Calculated properties

r2SCAN+rVV10 with HSE06 band edges run on γ-indium monoselenide in R3m, interstitial chromium atom (remark: a lower state may be missing; a charge may not be stable; such peaks were too low in GaN) finished: emission peak energy for radiative electron capture in charge state +2 = 0.80 eV
r2SCAN+rVV10 with HSE06 band edges run on CdI2-type hafnium disulfide, substitutional gold impurity at the hafnium site (remark: a charge may not be stable; such peaks were too low in GaN) finished: emission peak energy for radiative electron capture in charge state 0 = 0.60 eV
r2SCAN with HSE06 band edges run on rhombohedral perovskite lanthanum aluminate, substitutional rhenium impurity at the aluminum site (remark: such peaks were too low in GaN) finished: emission peak energy for radiative electron capture in charge state +2 = 2.10 eV
r2SCAN with HSE06 band edges run on zirconium silicate in I41/amd, substitutional palladium impurity at the silicon site (remark: such peaks were too low in GaN) finished: free-to-bound emission peak (radiative hole capture, initial q = -2) = 2.71 eV
r2SCAN with HSE06 band edges run on rhombohedral yttrium oxyfluoride, interstitial palladium atom (remark: a lower state may be missing; such peaks were too low in GaN) finished: emission peak energy for radiative electron capture in charge state +1 = 2.26 eV
r2SCAN with HSE06 band edges run on ordered In0.25Al0.75P in P-43m, substitutional antimony impurity at the indium site, chemically ordered alloy (remark: such peaks were too low in GaN) finished: emission peak energy for radiative electron capture in charge state +2 = 0.96 eV
r2SCAN+rVV10 with HSE06 band edges run on Al2SbAs in P-4m2, Pd on Al's site, an ordered alloy (remark: such peaks were too low in GaN) finished: free-to-bound emission peak (radiative hole capture, initial q = -1) = 0.69 eV
r2SCAN with HSE06 band edges + a polaron self-interaction correction run on YAG garnet, substitutional potassium impurity at the yttrium site (remark: such peaks were too low in GaN) finished: emission peak energy for radiative electron capture in charge state -1 = 2.89 eV
r2SCAN with HSE06 band edges run on ferroelectric LiTaO3 in R3c, Ni on Li's site (remark: a charge may not be stable; such peaks were too low in GaN; this method missed its lab check on levels) finished: emission peak energy for radiative electron capture in charge state +2 = 2.52 eV
r2SCAN with HSE06 band edges run on ferroelectric strontium bismuth tantalate, substitutional platinum impurity at the tantalum site (remark: a charge may not be stable; such peaks were too low in GaN) finished: emission peak energy for radiative electron capture in charge state 0 = 1.82 eV
r2SCAN with HSE06 band edges + a polaron self-interaction correction run on c-boron nitride, substitutional gadolinium impurity at the boron site (remark: not converged with the cell's size; such peaks were too low in GaN) finished: emission peak energy for radiative electron capture in charge state +1 = 4.48 eV
r2SCAN+rVV10 with HSE06 band edges run on ordered GeSe0.75S0.25 in P-1, substitutional indium impurity at the germanium site, ordered alloy, Wyckoff position 2i with 1 S and 2 Se neighbors at an average distance of 2.53 Å (remark: such peaks were too low in GaN; this method missed its lab check on levels) finished: emission peak energy for radiative electron capture in charge state 0 = 0.74 eV
r2SCAN+rVV10 with HSE06 band edges run on stibnite Sb2S3 in Pnma, vanadium (V, which isn't a vacancy) on Sb's site, on the 4c site with 5 S neighbours at a mean 2.70 Å (remark: such peaks were too low in GaN; this method missed its lab check on levels) finished: emission peak energy for radiative electron capture in charge state +1 = 0.54 eV
r2SCAN with HSE06 band edges run on bromellite (beryllium oxide), substitutional lead impurity at the beryllium site (remark: such peaks were too low in GaN) finished: emission peak energy for radiative electron capture in charge state +1 = 4.65 eV
r2SCAN with HSE06 band edges run on ordered In0.25Al0.75As in P-43m, substitutional iridium impurity at the indium site, chemically ordered alloy (remark: such peaks were too low in GaN) finished: free-to-bound emission peak (radiative hole capture, initial q = -1) = 1.01 eV
r2SCAN with HSE06 band edges run on YAl3N4 in Cm, Rh on Y's site, an ordered alloy (remark: such peaks were too low in GaN) finished: free-to-bound emission peak (radiative hole capture, initial q = 0) = 1.42 eV
r2SCAN with HSE06 band edges run on ordered inverse spinel zinc orthostannate in P4122, substitutional nickel impurity at the zinc site, Wyckoff 4a site, 6-fold coordinated by O, mean neighbour distance 2.13 Å (remark: such peaks were too low in GaN; this method missed its lab check on levels) finished: emission peak energy for radiative electron capture in charge state +1 = 0.85 eV
r2SCAN with HSE06 band edges run on zinc-blende CdS in F-43m, Ir on Cd's site (remark: such peaks were too low in GaN) finished: free-to-bound emission peak (radiative hole capture, initial q = 0) = 0.78 eV
r2SCAN with HSE06 band edges run on tantalum(V) nitride in Cmcm, substitutional cadmium impurity at the tantalum site, occupying 8f with 6 N neighbours at an average 2.09 Å (remark: such peaks were too low in GaN) finished: free-to-bound emission peak (radiative hole capture, initial q = +2) = 0.69 eV
r2SCAN+rVV10 with HSE06 band edges run on zinc-blende CdTe in F-43m, Rh on Cd's site (remark: such peaks were too low in GaN) finished: emission peak energy for radiative electron capture in charge state +1 = 1.14 eV
r2SCAN+rVV10 with HSE06 band edges run on ordered AlSb0.75As0.25 in P-43m, substitutional phosphorus impurity at the aluminum site, chemically ordered alloy (remark: such peaks were too low in GaN) finished: emission peak energy for radiative electron capture in charge state +1 = 0.56 eV
r2SCAN with HSE06 band edges + a polaron self-interaction correction run on silicon carbodiimide nitride in Aea2, substitutional indium impurity at the carbon site (remark: such peaks were too low in GaN; this method missed its lab check on levels) finished: emission peak energy for radiative electron capture in charge state 0 = 3.04 eV
r2SCAN with HSE06 band edges run on zinc-blende aluminum phosphide in F-43m, substitutional platinum impurity at the aluminum site (remark: such peaks were too low in GaN) finished: free-to-bound emission peak (radiative hole capture, initial q = -1) = 1.15 eV
r2SCAN+rVV10 with HSE06 band edges run on ordered Mg0.5Zn0.5Se in P-4m2, substitutional hafnium impurity at the zinc site, chemically ordered alloy (remark: such peaks were too low in GaN) finished: free-to-bound emission peak (radiative hole capture, initial q = +1) = 1.68 eV